IrAg₂Cu₃ (P2/m) by vdW-DF2 → DOS within ~0.2 eV of EF 0.669 states/eV per atom
Na₂AgAuTe₂ (P-6m2) by hybrid DFT (HSE06) → DOS within ~0.2 eV of EF 0.020 states/eV per atom, arithmetic mean of the Voigt and Reuss shear moduli 11.29 GPa, E_VRH 30.20 GPa, elastic modulus C11 88.81 GPa, elastic modulus C12 59.11 GPa, elastic modulus C13 10.88 GPa
Sc₂RuCo (Fm-3m) by hybrid DFT (HSE06) → DOS within ~0.2 eV of EF 0.418 states/eV per atom, average band velocity magnitude at EF 7.846 10⁵ m/s
Ti₃Ga (Pmmn) by r2SCAN+SOC → DOS within ~0.2 eV of EF 0.762 states/eV per atom
HfTaF₆ (Fm-3m) by DFT (PBEsol) (remark: doubtful: a missing or small moment may come from starting with too little spin, or none) → DOS within ~0.2 eV of EF 0.985 states/eV per atom, elastic modulus C11 280.9 GPa, elastic modulus C12 19.88 GPa, elastic modulus C44 -12.27 GPa
dizirconium silicide (I4/mcm), ε_biax = +1.6% in the (001) plane by hybrid DFT (HSE06) → DOS within ~0.2 eV of EF 0.381 states/eV per atom, E(ε) − E(0) 7.809 meV atom⁻¹, direction-averaged in-plane stress σip (positive for tension) 4.026 GPa
Sc₃CoAl₃Sn₂ (P-62m), lattice fixed to that of Sc₃CoAl₃Ge₂ by DFT (LDA) → DOS within ~0.2 eV of EF 0.281 states/eV per atom
Nb₂Ta₂CN₃ (Pm) by DFT (PBEsol) → DOS within ~0.2 eV of EF 0.399 states/eV per atom, arithmetic mean of the Voigt and Reuss shear moduli 217.4 GPa, E_VRH 536.4 GPa, Voigt-Reuss-Hill Poisson ratio ν_VRH 0.234, polycrystalline P-wave velocity 7.345 km s⁻¹, polycrystalline transverse sound velocity 4.331 km s⁻¹
HfCoGe₂ (P4/nmm) by DFT (PBEsol) → DOS within ~0.2 eV of EF 0.524 states/eV per atom
Nb₃Se₂Te₄ (P3m1), 1 GPa by r2SCAN+rVV10 → DOS within ~0.2 eV of EF 0.984 states/eV per atom
IrCu2Al (F-43m) by DFT (r2SCAN) → DOS within ~0.2 eV of EF 0.332 states/eV per atom, average band velocity magnitude at EF 7.601 10⁵ m/s
SrEuCu₂As₂ (P-3m1) by DFT (r2SCAN) → DOS within ~0.2 eV of EF 0.548 states/eV per atom, spin polarization P close to the Fermi level 97.12 %, arithmetic mean of the Voigt and Reuss shear moduli 46.61 GPa, E_VRH 113.4 GPa, elastic modulus C11 153.8 GPa, elastic modulus C12 36.98 GPa